DFT results

According to HSE06 on r²SCAN geometries, a Ga atom (bonded to 4 O; 2.68 Å from the defect) at an O vacancy holding two H (charge +2; as one H on metal and a hydroxyl; the missing O was bonded to 4 In; nearest metals In at 2.0 Å, In at 2.2 Å, In at 2.3 Å, In at 2.5 Å and Ga at 3.5 Å) in amorphous In-Ga-Zn oxide (In:Ga:Zn = 3:1:2) (remark: such values missed their lab check; a learned potential made the glass; includes a lasting rearrangement of the glass) has a quadrupole coupling C_Q of ⁷¹Ga of -15.4 MHz.

At the HSE06 on r²SCAN geometries level, a Ga atom (bonded to 4 O; 2.94 Å from the defect) at an O vacancy holding two H (charge +2; as one H on metal and a hydroxyl; the missing O was bonded to 1 In, 1 Ga and 1 Zn; nearest metals In at 2.0 Å, Ga at 2.0 Å, Zn at 2.5 Å, Zn at 2.9 Å and Ga at 2.9 Å) in a-InGaZnO₄ (cooling rate 3 K/ps) (remark: such values missed their lab check; a learned potential made the glass) shows a quadrupole coupling C_Q of ⁷¹Ga of 23.6 MHz.

At the HSE06 on r²SCAN geometries level, a Ga atom (bonded to 4 O at 1.81 to 1.89 Å) (the lower in coupling of 2 such) in Ga-Zn-O in the amorphous phase (Ga:Zn at. ratio 1:1) (sample 1, generated by quenching, no defect introduced) (remark: such values missed their lab check; a learned potential made the glass) shows a quadrupole coupling C_Q of ⁷¹Ga of 12.4 MHz.

According to LAK on r²SCAN geometries, a Ga atom (bonded to 5 O at 1.85 to 2.24 Å) in a-Ga₂O₃ (sample 4, generated by quenching, no defect introduced) (remark: such values missed their lab check; a learned potential made the glass) has a quadrupole coupling C_Q of ⁷¹Ga of 14.4 MHz.